Crystal; Space group; System; Theory; Calculated VBM–CBM gap [eV]
RbSbTe2(11-20) slab; R3m; 4.4 Å thick layer; HISS; 2.5
V3W5; P4/mmm; (110) surface, 8.7 Å film; HISS; 0.0